CaIn2Te4 [P4/nbm]; r2SCAN; net moment 0.00 μB per atom
MgB2C6 [P21/c]; the RPA on formation and cohesion (on r2SCAN's orbitals); cohesive energy by the RPA 6.21 eV per atom; formation energy by the RPA -0.08 eV per atom
P3N5 (triphosphorus pentanitride) [Pna2_1], (110) surface; r2SCAN (remark: may be polar); surface energy 1.39 J/m²
NiMn2O6 [Pnnm]; r2SCAN+U; largest atomic moment 2.50 μB; magnetisation 0.00 T; lead of parallel spins over the best other order -1.6 meV per magnetic atom